Relaxed structures from a DFT study of these cases:
- diethylzinc adsorbed on a full inhibitor layer of butanethiol (bound by BuSH → C4H9S* + ½ H2; 5.9 per nm²) on bare Mo(110)
- the reaction ZnEt2 → ZnEt* + Et* (ZnEt2 = diethylzinc) at a full inhibitor layer of butanethiol (bound by BuSH → C4H9S* + ½ H2; 5.9 per nm²) on bare Mo(110)
- the reaction ZnEt2 → C4H9Zn* + H* (by C-H scission; ZnEt2 = diethylzinc) at a full inhibitor layer of butanethiol (bound by BuSH → C4H9S* + ½ H2; 5.9 per nm²) on bare Mo(110)
- the reaction [C4H9S]* + ZnEt2 → Et* + [C4H9S]ZnEt (ZnEt2 = diethylzinc) at a full inhibitor layer of butanethiol (bound by BuSH → C4H9S* + ½ H2; 5.9 per nm²) on bare Mo(110)
- diethylzinc adsorbed on a full inhibitor layer of butanethiol (bound by BuSH → C4H9S* + ½ H2; 5.9 per nm²), less one molecule per cell, on bare Mo(110)
- the reaction ZnEt2 → C4H9Zn* + H* (by C-H scission; ZnEt2 = diethylzinc) at a full inhibitor layer of butanethiol (bound by BuSH → C4H9S* + ½ H2; 5.9 per nm²), less one molecule per cell, on bare Mo(110)
- the reaction ZnEt2 → ZnEt* + Et* (ZnEt2 = diethylzinc) at a full inhibitor layer of butanethiol (bound by BuSH → C4H9S* + ½ H2; 5.9 per nm²), less one molecule per cell, on bare Mo(110)
- the reaction [C4H9S]* + ZnEt2 → Et* + [C4H9S]ZnEt* (ZnEt2 = diethylzinc) at a full inhibitor layer of butanethiol (bound by BuSH → C4H9S* + ½ H2; 5.9 per nm²), less one molecule per cell, on bare Mo(110)

They can include metastable forms and reference structures, such as a clean host or a free molecule. Learned potentials proposed many of the starting structures, and made any amorphous part.

A slab (C36H82Mo88S8Zn), relaxed in r2SCAN+rVV10 with the first 44 atoms held:
215
Lattice="12.9631 0 0 -6.1003 11.8623 0 0 0 30" pbc="T T F"
Mo 6.482 0 6
Mo 9.15 0.539 6
Mo 11.819 1.078 6
Mo 1.525 1.618 6
Mo 4.194 2.157 6
Mo 6.863 2.696 6
Mo 9.532 3.235 6
Mo -0.762 3.774 6
Mo 1.906 4.314 6
Mo 4.575 4.853 6
Mo 7.244 5.392 6
Mo -3.05 5.931 6
Mo -0.381 6.47 6
Mo 2.288 7.01 6
Mo 4.957 7.549 6
Mo 7.625 8.088 6
Mo -2.669 8.627 6
Mo 0 9.166 6
Mo 2.669 9.706 6
Mo 5.338 10.245 6
Mo -4.957 10.784 6
Mo -2.288 11.323 6
Mo 0 0 8.223
Mo 2.669 0.539 8.223
Mo 5.338 1.078 8.223
Mo 8.007 1.618 8.223
Mo 10.676 2.157 8.223
Mo 0.381 2.696 8.223
Mo 3.05 3.235 8.223
Mo 5.719 3.774 8.223
Mo 8.388 4.314 8.223
Mo -1.906 4.853 8.223
Mo 0.763 5.392 8.223
Mo 3.431 5.931 8.223
Mo 6.1 6.47 8.223
Mo 8.769 7.01 8.223
Mo -1.525 7.549 8.223
Mo 1.144 8.088 8.223
Mo 3.813 8.627 8.223
Mo 6.482 9.166 8.223
Mo -3.813 9.706 8.223
Mo -1.144 10.245 8.223
Mo 1.525 10.784 8.223
Mo 4.194 11.323 8.223
Mo 11.795 1.095 10.405
Mo 6.868 2.684 10.435
Mo -0.765 3.769 10.447
Mo 1.898 4.334 10.435
Mo 4.581 4.849 10.427
Mo 7.252 5.379 10.432
Mo 2.297 7.013 10.419
Mo 7.599 8.09 10.439
Mo -2.655 8.609 10.438
Mo 5.354 10.238 10.436
Mo -4.959 10.784 10.431
Mo -2.309 11.355 10.42
Mo 6.506 -0.001 10.475
Mo 9.141 0.514 10.459
Mo 1.543 1.621 10.451
Mo 4.189 2.153 10.48
Mo 9.524 3.238 10.493
Mo -3.038 5.953 10.457
Mo -0.385 6.464 10.525
Mo 4.969 7.555 10.476
Mo -0.002 9.172 10.451
Mo 2.668 9.703 10.484
Mo 12.914 0.006 12.536
Mo -3.803 9.69 12.537
Mo -1.177 10.277 12.529
Mo 5.284 1.067 12.616
Mo 10.659 2.131 12.606
Mo 0.404 2.724 12.573
Mo 5.782 3.816 12.601
Mo 8.386 4.329 12.609
Mo 0.812 5.394 12.637
Mo 3.4 5.888 12.601
Mo 8.77 6.975 12.575
Mo 3.865 8.663 12.59
Mo 4.212 11.34 12.607
Mo 2.596 0.476 12.742
Mo 3.063 3.208 12.667
Mo 6.064 6.511 12.66
Mo 1.266 8 12.672
Mo 6.544 9.212 12.738
Mo 7.983 1.606 12.761
Mo -1.89 4.843 12.769
Mo -1.491 7.618 12.764
Mo 1.489 10.738 12.761
S -0.068 9.242 14.345
S -4.989 10.834 14.346
S 3.78 1.731 14.434
S -1.086 3.154 14.406
C 1.878 6.372 14.403
S -2.82 6.458 14.444
S 8.906 0.07 14.475
S 7.233 3.207 14.489
S 5.441 7.95 14.516
H 2.994 6.221 14.595
H 1.778 7.431 14.727
Zn 4.638 4.801 14.762
H 1.465 4.432 15.265
H 0.073 5.524 15.276
C 1.159 5.472 15.403
H 9.094 4.092 15.722
H 11.599 1.472 16.033
C 8.039 3.976 15.981
H 7.28 8.505 15.952
C 11.624 2.559 16.136
H 7.595 4.97 16.061
H 6.752 6.835 16.124
C 6.41 7.87 16.106
C -3.026 6.957 16.215
H -2.873 8.038 16.206
C -0.186 9.391 16.204
H 2.251 10.404 16.202
C -5.358 11.099 16.16
C 2.454 11.472 16.246
H 0.649 0.322 16.258
C 3.426 1.688 16.257
H 6.614 10.663 16.298
H 2.494 1.141 16.391
H 1.384 5.743 16.439
H 8.884 6.769 16.432
H -1.233 9.185 16.44
H 0.007 10.445 16.4
H 7.638 0.137 16.521
H 3.267 2.729 16.536
H 10.635 2.898 16.452
H 5.52 1.474 16.634
H 1.786 8.63 16.639
H 0.727 2.708 16.678
C 4.774 4.78 16.751
H 0.515 7.448 16.753
H 4.516 11.326 16.811
H -1.49 11.857 16.813
H -3.336 10.877 16.856
C 4.576 1.069 17.019
H 5.053 3.752 16.995
H 5.66 5.375 16.994
H -1.092 6.448 17.009
C 0.751 8.487 16.974
H -4.31 9.437 17.034
H 8.254 2.163 17.106
C -0.246 3.01 17.082
H -0.224 4.102 17.143
H -2.283 5.172 17.129
C -4.338 10.527 17.123
C 7.836 3.163 17.244
C -2.145 6.253 17.22
C 3.588 11.753 17.21
H 9.858 0.966 17.298
H 4.664 7.702 17.34
H 6.768 3.036 17.429
H 3.229 6.189 17.381
C 5.641 8.193 17.37
H 5.444 9.27 17.438
H 2.788 4.514 17.625
C 3.629 5.212 17.662
H 9.553 3.88 18.324
H -0.46 1.338 18.415
C 4.487 1.307 18.523
C -0.423 2.43 18.48
C 8.468 3.833 18.459
H 8.121 4.87 18.506
H 6.569 6.64 18.518
C 0.673 8.719 18.48
H 3.263 10.082 18.524
C -2.48 6.706 18.639
C 6.411 7.722 18.604
H 7.408 8.176 18.6
C -4.659 10.91 18.566
C 3.303 11.174 18.595
H 1.459 0.139 18.657
H 4.537 2.384 18.72
H 3.932 5.285 18.716
H -2.311 7.785 18.712
H 0.901 9.766 18.695
H 9.414 6.56 18.822
H -0.353 8.554 18.823
H 7.277 10.603 18.795
H 6.572 0.889 18.897
H 3.511 0.976 18.893
H -1.396 2.737 18.881
H 2.308 11.495 18.921
H 1.666 2.556 19.044
H 1.441 6.763 19.043
H 2.666 8.016 18.957
H -0.588 11.364 19.135
C 1.632 7.82 19.249
C 5.594 0.583 19.273
H -2.667 10.499 19.321
H 5.336 11.3 19.339
C 0.688 2.863 19.425
H 0.709 3.95 19.532
H -0.599 6.122 19.543
H -3.825 9.203 19.613
C -3.708 10.288 19.579
C 4.326 11.586 19.642
H 8.464 2.086 19.749
H -1.867 4.908 19.687
C -1.67 5.982 19.705
H 10.428 0.806 19.79
C 8.149 3.133 19.772
C 5.709 8.026 19.919
H 7.075 3.149 19.971
H 4.731 7.539 19.958
H 5.55 9.099 20.046
H 5.57 0.788 20.345
H 1.553 7.975 20.327
H 0.564 2.431 20.421
H 8.653 3.615 20.612
H -3.888 10.674 20.584
H 4.12 11.116 20.606
H -1.906 6.347 20.706
H 6.292 7.671 20.771

A slab (C36H82Mo88S8Zn), relaxed in r2SCAN+rVV10 with the first 44 atoms held:
215
Lattice="12.9631 0 0 -6.1003 11.8623 0 0 0 30" pbc="T T F"
Mo 6.482 0 6
Mo 9.15 0.539 6
Mo 11.819 1.078 6
Mo 1.525 1.618 6
Mo 4.194 2.157 6
Mo 6.863 2.696 6
Mo 9.532 3.235 6
Mo -0.762 3.774 6
Mo 1.906 4.314 6
Mo 4.575 4.853 6
Mo 7.244 5.392 6
Mo -3.05 5.931 6
Mo -0.381 6.47 6
Mo 2.288 7.01 6
Mo 4.957 7.549 6
Mo 7.625 8.088 6
Mo -2.669 8.627 6
Mo 0 9.166 6
Mo 2.669 9.706 6
Mo 5.338 10.245 6
Mo -4.957 10.784 6
Mo -2.288 11.323 6
Mo 0 0 8.223
Mo 2.669 0.539 8.223
Mo 5.338 1.078 8.223
Mo 8.007 1.618 8.223
Mo 10.676 2.157 8.223
Mo 0.381 2.696 8.223
Mo 3.05 3.235 8.223
Mo 5.719 3.774 8.223
Mo 8.388 4.314 8.223
Mo -1.906 4.853 8.223
Mo 0.763 5.392 8.223
Mo 3.431 5.931 8.223
Mo 6.1 6.47 8.223
Mo 8.769 7.01 8.223
Mo -1.525 7.549 8.223
Mo 1.144 8.088 8.223
Mo 3.813 8.627 8.223
Mo 6.482 9.166 8.223
Mo -3.813 9.706 8.223
Mo -1.144 10.245 8.223
Mo 1.525 10.784 8.223
Mo 4.194 11.323 8.223
Mo 11.798 1.1 10.406
Mo 6.861 2.684 10.434
Mo 1.894 4.334 10.446
Mo 4.578 4.851 10.431
Mo 7.25 5.377 10.43
Mo -3.05 5.952 10.444
Mo 2.293 7.012 10.419
Mo 7.603 8.084 10.446
Mo -2.655 8.61 10.431
Mo 0.001 9.181 10.441
Mo 5.359 10.234 10.427
Mo -4.957 10.787 10.429
Mo -2.31 11.352 10.419
Mo 6.504 0.001 10.478
Mo 9.144 0.518 10.459
Mo 1.543 1.624 10.454
Mo 4.188 2.157 10.483
Mo 9.528 3.239 10.505
Mo -0.767 3.765 10.458
Mo -0.389 6.462 10.521
Mo 4.968 7.557 10.476
Mo 2.667 9.701 10.485
Mo 12.922 0.012 12.528
Mo -3.791 9.688 12.531
Mo -1.184 10.259 12.532
Mo 5.284 1.059 12.618
Mo 10.644 2.125 12.637
Mo 0.394 2.725 12.593
Mo 5.779 3.828 12.611
Mo 8.393 4.331 12.611
Mo 0.817 5.401 12.646
Mo 3.392 5.897 12.605
Mo 8.753 6.976 12.582
Mo 3.871 8.663 12.587
Mo 4.217 11.341 12.587
Mo 2.594 0.484 12.744
Mo 3.085 3.215 12.678
Mo 6.076 6.516 12.66
Mo -1.518 7.576 12.692
Mo 1.234 8.002 12.673
Mo 6.54 9.217 12.732
Mo 7.958 1.621 12.768
Mo -1.887 4.852 12.775
Mo 1.485 10.731 12.764
S -4.965 10.835 14.324
S 8.918 0.074 14.417
S 3.782 1.732 14.439
S -1.108 3.223 14.428
C 1.877 6.422 14.404
S 0.022 9.36 14.359
S 7.221 3.217 14.504
S -2.829 6.434 14.48
S 5.457 7.954 14.526
H 2.982 6.238 14.614
H 1.805 7.494 14.698
Zn 4.686 4.872 14.769
H 0.032 5.608 15.174
H 1.433 4.549 15.385
C 1.1 5.588 15.414
H 9.073 4.097 15.747
H -2.528 8.342 15.853
H 7.306 8.552 15.941
C 8.015 4.009 15.993
H 7.598 5.017 16.027
C -2.278 7.293 16.031
H -1.193 7.19 16.059
C 6.432 7.927 16.117
C -5.322 11.122 16.123
H 0.658 0.343 16.191
H 6.778 6.895 16.189
C 0.03 9.691 16.194
C 2.719 11.646 16.234
C 3.445 1.749 16.267
C -1.273 3.56 16.26
H -1.251 4.647 16.338
H 2.656 10.562 16.336
H 0.331 10.734 16.27
H 6.661 10.669 16.278
H 2.506 1.22 16.427
H 1.214 5.955 16.437
H 3.3 2.801 16.511
H 10.692 3.224 16.541
H -1.014 9.615 16.507
H 7.881 0.235 16.569
H 5.54 1.531 16.637
H 0.759 2.939 16.611
H 1.928 8.741 16.589
H 4.825 11.761 16.624
C 4.754 4.902 16.764
H -3.299 10.956 16.843
H 4.623 0.065 16.868
H 10.071 1.405 16.868
H 0.536 7.747 16.941
C 9.995 0.325 17.015
C 4.596 1.145 17.04
H 5.635 5.492 17.038
C 0.914 8.77 17.007
C -0.203 2.939 17.134
H 5.004 3.879 17.053
H -4.254 9.508 17.073
C -4.299 10.601 17.111
H 8.188 2.243 17.212
H -0.448 1.892 17.338
C 7.771 3.251 17.286
H -2.842 5.668 17.311
H 3.183 6.339 17.268
C -2.914 6.757 17.295
H 8.98 6.995 17.307
H 5.409 9.394 17.327
H 6.698 3.135 17.441
H 4.686 7.798 17.353
C 5.646 8.322 17.35
H 2.726 4.673 17.534
C 3.566 5.37 17.599
H 0.248 4.737 18.212
C -0.068 3.713 18.447
H 9.456 3.98 18.418
C 9.833 0.01 18.501
H 1.442 0.299 18.533
C 4.518 1.427 18.538
C 8.363 3.969 18.496
H 8.049 5.018 18.471
H -1.167 7.057 18.505
C -2.231 7.323 18.536
H -2.27 8.417 18.499
C 0.97 9.184 18.474
H 1.374 10.198 18.549
C -4.666 11.065 18.52
C 6.416 7.983 18.626
H 7.42 8.415 18.563
H 3.784 10.787 18.647
H 4.596 2.508 18.706
H 3.812 5.47 18.666
H 6.557 6.897 18.669
H 7.263 10.768 18.727
H 8.825 0.306 18.817
H 6.593 0.948 18.912
H 3.535 1.134 18.919
H -1.054 3.804 18.921
H 2.828 8.175 18.921
H -0.05 9.23 18.872
H 1.893 2.947 18.953
H 11.874 0.428 19.105
H -0.611 11.475 19.213
C 5.607 0.694 19.307
H 10.776 1.793 19.288
H 1.4 7.211 19.271
C 1.808 8.225 19.306
C 10.857 0.707 19.384
C 0.915 3.082 19.421
H -2.709 10.713 19.393
C -3.762 10.527 19.618
H -3.888 9.45 19.741
H 0.566 2.102 19.754
C 7.955 3.356 19.827
C -2.837 6.825 19.841
H 8.293 2.321 19.912
H 6.868 3.359 19.939
H -2.712 5.744 19.94
H 9.054 7.035 19.886
C 5.736 8.46 19.902
H 5.567 9.541 19.88
H 4.766 7.977 20.035
H 1.054 3.705 20.307
H 10.717 0.453 20.437
H 5.599 0.944 20.37
H 1.857 8.535 20.352
H -3.984 10.997 20.579
H 8.38 3.914 20.664
H -2.366 7.297 20.706
H 6.343 8.238 20.782

A slab (C32H72Mo88S8), relaxed in r2SCAN+rVV10 with the first 44 atoms held:
200
Lattice="12.9631 0 0 -6.1003 11.8623 0 0 0 27.5" pbc="T T F"
Mo 6.482 0 6
Mo 9.15 0.539 6
Mo 11.819 1.078 6
Mo 1.525 1.618 6
Mo 4.194 2.157 6
Mo 6.863 2.696 6
Mo 9.532 3.235 6
Mo -0.762 3.774 6
Mo 1.906 4.314 6
Mo 4.575 4.853 6
Mo 7.244 5.392 6
Mo -3.05 5.931 6
Mo -0.381 6.47 6
Mo 2.288 7.01 6
Mo 4.957 7.549 6
Mo 7.625 8.088 6
Mo -2.669 8.627 6
Mo 0 9.166 6
Mo 2.669 9.706 6
Mo 5.338 10.245 6
Mo -4.957 10.784 6
Mo -2.288 11.323 6
Mo 0 0 8.223
Mo 2.669 0.539 8.223
Mo 5.338 1.078 8.223
Mo 8.007 1.618 8.223
Mo 10.676 2.157 8.223
Mo 0.381 2.696 8.223
Mo 3.05 3.235 8.223
Mo 5.719 3.774 8.223
Mo 8.388 4.314 8.223
Mo -1.906 4.853 8.223
Mo 0.763 5.392 8.223
Mo 3.431 5.931 8.223
Mo 6.1 6.47 8.223
Mo 8.769 7.01 8.223
Mo -1.525 7.549 8.223
Mo 1.144 8.088 8.223
Mo 3.813 8.627 8.223
Mo 6.482 9.166 8.223
Mo -3.813 9.706 8.223
Mo -1.144 10.245 8.223
Mo 1.525 10.784 8.223
Mo 4.194 11.323 8.223
Mo 11.795 1.099 10.415
Mo 1.55 1.609 10.445
Mo 6.843 2.702 10.449
Mo -0.772 3.76 10.45
Mo 1.884 4.339 10.437
Mo 7.256 5.37 10.414
Mo -3.054 5.952 10.434
Mo 2.307 6.991 10.428
Mo 7.605 8.092 10.445
Mo -2.655 8.618 10.443
Mo 0.008 9.169 10.447
Mo 5.356 10.226 10.436
Mo -4.959 10.784 10.444
Mo -2.3 11.342 10.429
Mo 9.143 0.529 10.466
Mo 4.188 2.157 10.464
Mo 9.531 3.232 10.513
Mo 4.56 4.858 10.454
Mo -0.396 6.461 10.502
Mo 4.97 7.559 10.462
Mo 2.663 9.704 10.469
Mo 0.416 11.857 10.467
Mo 12.927 0.008 12.541
Mo -3.785 9.687 12.544
Mo 5.294 1.055 12.585
Mo 0.39 2.706 12.569
Mo 3.083 3.257 12.641
Mo 8.389 4.329 12.599
Mo 0.838 5.409 12.607
Mo 3.408 5.899 12.627
Mo 6.108 6.483 12.587
Mo 8.745 6.995 12.584
Mo 1.165 8.031 12.612
Mo 3.819 8.62 12.583
Mo -1.17 10.26 12.57
Mo 4.205 11.337 12.583
Mo 10.66 2.145 12.658
Mo 5.723 3.825 12.651
Mo -1.501 7.561 12.702
Mo 2.595 0.495 12.758
Mo 7.959 1.638 12.785
Mo -1.925 4.892 12.752
Mo 6.509 9.206 12.763
Mo 1.486 10.736 12.761
S -4.983 10.833 14.347
S 8.915 0.102 14.404
S 3.874 1.816 14.374
S -0.97 3.39 14.395
S 5.298 7.781 14.424
S 0.111 9.277 14.367
S 7.234 3.298 14.508
S -2.836 6.445 14.491
H 7.844 5.133 15.914
H -2.447 8.354 15.86
H 1.371 3.908 16.021
H 9.063 3.853 15.968
C 7.991 4.056 16.025
H -1.132 7.172 16.014
C -2.216 7.297 16.023
H 6.996 7.41 16.05
H 1.068 0.52 16.129
H -0.885 5.024 16.125
C -5.253 11.313 16.12
C 9.002 0.002 16.243
H 11 0.794 16.248
C 3.893 1.901 16.215
C -0.763 3.942 16.161
C 5.906 7.428 16.153
H 2.241 8.408 16.2
C 0.361 9.451 16.206
H 0.722 10.469 16.337
H 6.636 11.19 16.28
H 5.842 1.052 16.413
H 4.196 2.925 16.446
H 5.557 6.41 16.352
H 3.106 10.809 16.449
H -1.553 11.741 16.494
H 8.013 0.259 16.629
H 2.864 1.762 16.552
H 9.764 1.943 16.722
H -1.584 3.509 16.737
C 0.593 3.571 16.718
H 0.884 7.42 16.672
H -0.631 9.381 16.657
C 4.837 0.885 16.818
C 10.074 0.898 16.827
H 0.683 2.481 16.783
C 1.312 8.424 16.784
H -3.374 10.632 16.914
H 5.849 9.39 17.03
H -4.699 9.497 17.133
C 5.449 8.39 17.228
H 4.358 8.483 17.206
C -4.442 10.564 17.152
H 7.478 2.434 17.343
C 7.357 3.524 17.294
H 6.276 3.712 17.263
H -2.742 5.679 17.336
C -2.825 6.77 17.304
H 9.065 6.996 17.326
H 2.961 4.337 18.011
H 0.637 5.285 17.986
C 0.8 4.207 18.089
C 10.323 0.566 18.295
C 4.847 0.977 18.341
C 1.599 8.711 18.261
H 2.254 9.587 18.335
H -0.707 1.537 18.433
H 4.599 11.401 18.364
H 1.675 0.343 18.536
C 7.95 4.158 18.547
H 7.818 5.244 18.496
H -1.065 7.146 18.476
H 3.074 7.122 18.471
C -2.139 7.364 18.531
H -2.23 8.456 18.501
C -4.713 11.147 18.538
H 5.136 1.991 18.637
H 9.032 3.984 18.557
H 6.989 7.785 18.605
C 5.899 7.909 18.608
H 6.804 0.088 18.658
H 3.828 0.834 18.716
C 2.182 3.951 18.672
H -0.629 10.806 18.739
H 7.169 11.141 18.711
H 9.37 0.576 18.838
H 2.36 2.881 18.803
H 0.031 3.849 18.782
H 5.485 6.908 18.782
H 0.668 8.995 18.762
C 11.301 1.522 18.963
H 10.909 2.543 18.963
C 2.207 7.527 18.999
C -0.329 11.825 18.996
H 1.479 6.722 19.092
H -2.922 10.456 19.548
H 2.301 4.429 19.647
C 5.493 8.835 19.747
H 4.418 9.023 19.735
H -4.301 9.366 19.699
H 5.995 9.801 19.671
C -4.007 10.418 19.669
C 7.333 3.622 19.831
C -2.7 6.829 19.841
H 7.471 2.54 19.91
H 6.259 3.822 19.864
H -2.552 5.748 19.914
H 9.189 7.016 19.917
H 11.496 1.241 20
H 2.523 7.799 20.008
H 5.763 0.05 20.085
H -4.249 10.858 20.639
H 7.784 4.082 20.713
H -2.218 7.293 20.704
H 5.748 8.407 20.718

A slab (C36H82Mo88S8Zn), relaxed in r2SCAN+rVV10 with the first 44 atoms held:
215
Lattice="12.9631 0 0 -6.1003 11.8623 0 0 0 30" pbc="T T F"
Mo 6.482 0 6
Mo 9.15 0.539 6
Mo 11.819 1.078 6
Mo 1.525 1.618 6
Mo 4.194 2.157 6
Mo 6.863 2.696 6
Mo 9.532 3.235 6
Mo -0.762 3.774 6
Mo 1.906 4.314 6
Mo 4.575 4.853 6
Mo 7.244 5.392 6
Mo -3.05 5.931 6
Mo -0.381 6.47 6
Mo 2.288 7.01 6
Mo 4.957 7.549 6
Mo 7.625 8.088 6
Mo -2.669 8.627 6
Mo 0 9.166 6
Mo 2.669 9.706 6
Mo 5.338 10.245 6
Mo -4.957 10.784 6
Mo -2.288 11.323 6
Mo 0 0 8.223
Mo 2.669 0.539 8.223
Mo 5.338 1.078 8.223
Mo 8.007 1.618 8.223
Mo 10.676 2.157 8.223
Mo 0.381 2.696 8.223
Mo 3.05 3.235 8.223
Mo 5.719 3.774 8.223
Mo 8.388 4.314 8.223
Mo -1.906 4.853 8.223
Mo 0.763 5.392 8.223
Mo 3.431 5.931 8.223
Mo 6.1 6.47 8.223
Mo 8.769 7.01 8.223
Mo -1.525 7.549 8.223
Mo 1.144 8.088 8.223
Mo 3.813 8.627 8.223
Mo 6.482 9.166 8.223
Mo -3.813 9.706 8.223
Mo -1.144 10.245 8.223
Mo 1.525 10.784 8.223
Mo 4.194 11.323 8.223
Mo 11.793 1.102 10.407
Mo 6.854 2.699 10.439
Mo 1.901 4.32 10.426
Mo 2.278 7.002 10.419
Mo 7.606 8.089 10.444
Mo -2.656 8.61 10.432
Mo -0.006 9.173 10.432
Mo 5.351 10.232 10.437
Mo -4.953 10.789 10.427
Mo -2.303 11.343 10.423
Mo 6.51 0.002 10.479
Mo 9.142 0.517 10.463
Mo 1.552 1.618 10.462
Mo 4.197 2.148 10.469
Mo 9.514 3.24 10.503
Mo -0.764 3.771 10.454
Mo 4.569 4.842 10.454
Mo 7.236 5.383 10.45
Mo -3.05 5.937 10.466
Mo -0.419 6.472 10.476
Mo 4.975 7.566 10.483
Mo 2.662 9.708 10.454
Mo 12.913 0.031 12.539
Mo -3.771 9.688 12.54
Mo 5.292 1.063 12.598
Mo 10.668 2.151 12.645
Mo 0.351 2.687 12.591
Mo 8.362 4.319 12.626
Mo 0.758 5.363 12.627
Mo 3.414 5.875 12.589
Mo 8.751 6.995 12.589
Mo 1.183 8.081 12.578
Mo 3.875 8.613 12.637
Mo -1.168 10.24 12.554
Mo 4.206 11.329 12.588
Mo 3.046 3.17 12.701
Mo 5.752 3.802 12.651
Mo 6.082 6.499 12.687
Mo -1.482 7.569 12.708
Mo 6.554 9.254 12.731
Mo 1.453 10.733 12.745
Mo 2.602 0.478 12.75
Mo 7.993 1.638 12.768
Mo -1.928 4.834 12.76
H 2.715 7.475 13.618
C 2.359 4.93 14.181
S -4.971 10.828 14.311
S 8.872 0.079 14.402
S 3.858 1.67 14.448
S -2.806 6.44 14.431
S 5.398 8.072 14.439
S -0.006 9.202 14.37
S -1.051 3.142 14.494
H 0.359 5.925 14.538
S 7.221 3.198 14.563
H 2.521 3.903 14.602
Zn 4.639 5.209 14.836
C 1.32 5.572 15.063
H 1.682 6.505 15.497
H 9.218 3.903 15.694
H 0.95 4.899 15.834
H 7.951 5.13 15.792
C 8.164 4.067 15.936
H 11.769 1.27 15.96
H -2.33 8.022 16.143
C -5.114 11.044 16.147
C 8.789 0.483 16.201
H 9.097 1.526 16.235
C -1.191 2.343 16.168
C -2.632 6.975 16.199
C 0.088 9.597 16.192
H 0.384 10.647 16.206
H 0.891 0.26 16.291
C 3.587 1.727 16.292
C 5.287 8.314 16.262
H 5.072 9.375 16.403
H 6.904 10.577 16.435
H 7.735 0.433 16.483
H 2.715 1.113 16.509
H 3.344 2.766 16.512
H -0.675 6.176 16.499
H 2.029 8.74 16.491
H -3.008 10.909 16.511
H 0.899 2.523 16.583
H 10.804 2.626 16.585
H 9.322 6.922 16.62
H 4.403 7.741 16.557
H -0.935 9.526 16.572
H 5.692 1.796 16.659
H 6.782 6.852 16.722
H -3.856 9.397 16.679
H 4.589 11.486 16.673
C 4.634 4.961 16.818
H 7.357 8.498 16.801
H 4.985 0.207 16.864
C -3.934 10.466 16.894
H 4.943 3.927 16.984
H -1.966 5.09 16.951
C -1.653 6.137 16.983
H 0.709 7.697 16.985
C 6.503 7.863 17.039
C 1.048 8.737 16.984
C 4.815 1.272 17.054
C -0.052 2.752 17.078
H 3.23 10.463 17.096
C 3.574 11.5 17.087
H -0.068 3.835 17.221
H 5.443 5.561 17.239
C 7.823 3.605 17.346
H 2.544 4.557 17.331
H 7.747 2.517 17.383
H 2.972 6.249 17.431
H 6.845 3.991 17.639
C 3.354 5.239 17.606
H 9.84 3.622 18.112
H -0.128 0.984 18.296
H 9.006 5.147 18.258
C -0.107 2.069 18.441
C 8.869 4.067 18.358
C -1.529 6.605 18.429
H -1.145 7.63 18.436
C 1.177 9.228 18.425
H 1.513 10.269 18.419
C -4.051 10.69 18.398
C 9.71 0.204 18.505
H 10.047 1.244 18.454
C 6.218 7.891 18.539
C 4.688 1.519 18.556
H -4.154 11.762 18.594
H 4.56 2.593 18.733
H 3.495 5.138 18.692
H 5.312 7.308 18.738
H 2.015 2.269 18.818
H 0.364 5.619 18.796
H 3.123 8.355 18.804
H 5.991 8.919 18.839
H -4.976 10.227 18.761
H -1.927 10.573 18.794
H 8.693 0.238 18.91
H 3.781 1.037 18.93
H -1.049 2.323 18.941
H -2.522 6.65 18.89
H 0.186 9.239 18.894
H 6.803 1.489 19.004
H -2.784 9.056 19.042
H 5.522 11.206 19.052
H 7.509 6.281 19.167
H 8.299 7.858 19.153
C -2.859 10.138 19.164
H -0.088 11.79 19.206
C 5.886 1.005 19.34
C 1.068 2.451 19.33
H -1.042 4.703 19.339
C -0.623 5.71 19.259
H 1.779 7.349 19.326
C 2.129 8.381 19.256
C 7.362 7.342 19.375
C 4.507 11.28 19.449
H 1.043 3.511 19.587
H 4.134 10.266 19.593
C 8.513 3.724 19.799
H 8.508 2.644 19.957
H 7.521 4.099 20.062
H -2.926 10.352 20.232
H 1.072 1.878 20.26
H -0.484 6.097 20.27
H 2.229 8.771 20.271
H 5.781 1.198 20.41
H 7.168 7.447 20.445
H 4.57 11.757 20.43
H 9.232 4.159 20.497
